MoS4W (P-3m1, trigonal) (+1.5% (0001) biaxial strain, out-of-plane dimension fixed) was studied in MACE-MPA-0+D3(BJ) (machine-learned potential), where its total energy per atom referenced to zero strain equals 8.380 meV/atom and its mean in-plane stress (negative in compression) equals 4.807 GPa.

Within PBE, AlGa4In2ScSe12 (P1, triclinic) (+0.75% biaxial strain parallel to (010)) (remark: doubtful: it includes the strain energy of another functional's geometry) is found to have a total energy per atom referenced to zero strain of -2.088 meV/atom.

Within PBEsol, Na3Hg (Fm-3m) (at 3 GPa) is found to have a length of lattice vector a of 7.219 Å, a mass density of 4.759 g/cm^3, an average nearest-neighbor distance of 3.126 Å, a d_min(Na–first shell) of 3.126 Å, a first-shell Na bond distance (max.) of 3.126 Å and a ΔV/V_0 of -13.81 %. Experimentally, Na3Hg (α, Na3As type, P63/mmc) at ambient pressure has a density of 3.56 g/cm³ (307 K, X-ray density from lattice parameters).

TaZr2C2N (P3m1) was studied in PBEsol, where its atomic volume equals 11.9 Å³ per atom.

O3SiZn (R32, rhombohedral) (-1% biaxial strain parallel to (0001)) was studied in PBEsol, where its computed VBM–CBM gap equals 3.30 eV.

Within PBE, a two-dimensional crystal of Cd2ISb is found to have an average nearest-neighbor distance of 2.854 Å, a separation of the outermost nuclei along the surface normal of 4.194 Å, a length of lattice vector a of 4.812 Å and an avg. NN distance at the Sb site (4 neighbors) of 2.773 Å.

Within r²SCAN, As2CCa2Sc2 (P-6m2, hexagonal) (uniaxial strain ∥ [0001]: +3.6%) (remark: without LO-TO splitting) is found to have a highest-frequency Γ mode without LO–TO splitting of 396 cm⁻¹.

Within MACE-MPA-0+D3(BJ) (machine-learned potential), Bi2SeTe2 (R3m) is found to have a stiffness matrix element C44 of 20.86 GPa and a Poisson's ratio (Hill) of 0.292.